- Cl at the Σ11 (332)[1-10] symmetric tilt grain boundary in bcc Mo, interstitial, 4.3 solute atoms per nm²: PBEsol + Landauer transport (remark: the same calculation in r2SCAN missed its lab check on pure metals' clean boundaries; may not be converged) specific resistance added to the clean boundary's 0.070 fΩ m², specific resistance 0.956 fΩ m², mean electron reflection probability 54.3 %, Landauer conductance per area 0.5685 ×10¹⁵ S/m²
- H at the Σ3 (111)[1-10] symmetric tilt grain boundary (coherent twin) in fcc Cu, interstitial, 3.01 solute atoms per nm²: r2SCAN + Landauer transport (remark: this method missed its lab check on pure metals' clean boundaries; the solute hardly binds there; the solute's site lies off the boundary plane; may not be converged) specific resistance added to the clean boundary's 0.0592 fΩ m², specific resistance 0.0843 fΩ m², mean electron reflection probability 8.60 %, Landauer conductance per area 1.020 ×10¹⁵ S/m²
- Mg substituting for Ni at the Σ3 (112)[1$\bar{1}$0] symmetric tilt grain boundary in CsCl-type NiAl, segregant areal density 2.49 nm^-2: r2SCAN + Landauer transport (remark: this method missed its lab check on pure metals' clean boundaries; may not be converged) specific resistance added to the clean boundary's 0.068 fΩ m², specific resistance 0.359 fΩ m², mean electron reflection probability 27.3 %, Landauer conductance per area 0.7613 ×10¹⁵ S/m²
- C atom in an interstitial site of the asymmetric 70° (10 $\bar{6}$ $\bar{4}$ 1)/(8 $\bar{6}$ $\bar{2}$ $\bar{9}$) GB in hcp Ru, 94 sites prescreened with a machine-learned potential, this one at rank 69 from the most stable, 0.99 solute atoms per square nanometre: PBEsol + Landauer transport (remark: the same calculation in r2SCAN missed its lab check on pure metals' clean boundaries) specific resistance added to the clean boundary's 0.030 fΩ m², specific resistance 0.792 fΩ m², mean electron reflection probability (incident from the (10 -6 -4 1) grain) 52.6 %, mean electron reflection probability (incident from the (8 -6 -2 -9) grain) 58.3 %, Landauer conductance per area 0.6998 ×10¹⁵ S/m²